Simulation summary

Q: What does r2SCAN+rVV10 give for Fr₂BiInI₆ [#225]?
A: The conduction-band density-of-states effective mass is 0.75 m_e, the effective density of states in the conduction band at room temperature is 1.6e+19 cm⁻³, the splitting between the lowest and second-lowest conduction bands is 0.00 eV, the effective mass of a hole (m*h) is 0.036 m_e, the density of states effective mass of holes is 0.030 m_e and the effective density of states for holes at room temperature is 1.3e+17 cm⁻³.

Task: estimate the r2SCAN result for MgFe₂B₄ [#71].
Answer: unscreened Drude plasma energy 2.57 eV, lowest bare plasma energy over all polarisations 1.22 eV, lowest plasmon energy ħω_pl 22.89 eV, αs (opaque sample) 45 %, visible transmittance T_vis at a film thickness of 10 nm 25 % and hyperbolic spectral bandwidth Δ(ħω) 0.00 eV

Task: estimate the r2SCAN+rVV10 result for Ba₂Au₃Bi₅ [#72].
Answer: number of electrons in occupied 6p states per Bi atom 3.7 and occupied Bi 6p band centre relative to EF -2.83 eV

Task: estimate the r2SCAN result for Pd2PtZn4 [Cmmm].
Answer: average volume per atom 15.3 Å^3/atom

Q: What does r2SCAN+rVV10 give for iridium tetrafluoride [#64]?
A: The average Bader charge of Ir is 2.17 e and the average Bader charge of F is -0.54 e.

Task: estimate the r2SCAN result for L21 ScCo₂Ga.
Answer: compression modulus 106 GPa

Q: What does r2SCAN give for Mn5P4 [I4/m]?
A: The modulus of rigidity is 46.0 GPa, the Young's modulus is 102 GPa, the Poisson coefficient is 0.11, the mass density is 4.84 g cm⁻³, the K is 43.6 GPa and the universal anisotropy index (5G_V/GR + KV/KR − 6) is 0.73.

Q: What does r2SCAN give for Au2Sb3 [R-3m]?
A: The average Bader charge of Au is -0.56 e and the average Bader charge of Sb is 0.37 e.